Compound, Space group, Case, measured, Method, Result
potassium tetrachloropalladate(II), P4/mmm, -, formation enthalpy = -1095 kJ/mol (298.15 K), r2SCAN+rVV10, formation enthalpy -1.7 eV per atom
Nb3BaK2O9, P4/mmm, -, -, r2SCAN, ρ 5.38 g cm⁻³; E_compound − E_competing phases -1 meV per atom; cohesive energy (E_coh) 6.16 eV per atom; total DOS at the Fermi energy 0.19 per eV per atom
PdAs, Pm-3m, -, -, r2SCAN, ρ 9.33 g cm⁻³; E_compound − E_competing phases 239 meV per atom; cohesive energy (E_coh) 3.61 eV per atom; total DOS at the Fermi energy 0.43 per eV per atom
Cu2PdMg6, I4/mmm, -, -, "r2SCAN, for the best-conducting or the mean polarisation", lowest plasmon energy for the electric field along the most conductive direction or averaged over directions 11.57 eV
antimony oxybromide, P21/m, -, -, r2SCAN, net magnetization 0.0 μB/atom
ZnCaF4, C2/c, -, -, r2SCAN+rVV10, ρ 4.07 g cm⁻³; cohesive energy (E_coh) 4.68 eV per atom
CdPt5P, P4/mmm, -, -, PBEsol, line resistivity at 8 nm linewidth and 300 K (square cross-section) 31.0 uOhm cm
Si5H3Cl, P3, "temperature: 300, doping: 20", -, r2SCAN, "transport effective mass of electrons for n = 10²⁰ cm⁻³ at 300 K 0.36 m₀; complexity factor (n-type, 10²⁰ carriers/cm³, 300 K) 16.3; doping-optimised n-type power factor along the most favourable axis at 300 K for a 10 fs scattering time 55.6 μW/(cm K²); hole conductivity effective mass m*_c (p = 10²⁰ cm⁻³, T = 300 K) 0.72 m₀; p-type N_v*K* at 300 K and a carrier density of 10²⁰ cm⁻³ 3.0; best-axis power factor S²σ at optimal hole doping at 300 K for a relaxation time of 10 fs 16.1 μW/(cm K²)"
CaSiN2, Cc, gap: G0W0, -, "the Bethe-Salpeter equation (on r2SCAN's bands, from G0W0's gap)", "calculated E_opt (lowest bright exciton, QP gap from G0W0) 5.47 eV"
Tl5Se2Cl, P4/ncc, -, -, r2SCAN+rVV10, volume 29 Å³ per atom
AlGeTe, R-3m, -, -, r2SCAN+D4, ρ 4.44 g cm⁻³
GaTeI, Pnnm, -, -, r2SCAN+rVV10, static dielectric constant ε_0 10
KBeB3N4, Pmm2, -, -, r2SCAN, volume 14 Å³ per atom
PdK2H5, I4/mmm, -, -, r2SCAN, volume 16 Å³ per atom
CsSbTe2, R3m, -, -, r2SCAN+rVV10, ρ 5.45 g cm⁻³; E_compound − E_competing phases 25 meV per atom; cohesive energy (E_coh) 2.76 eV per atom
ThP2, Pnma, -, -, r2SCAN+rVV10, net magnetization 0.0 μB/atom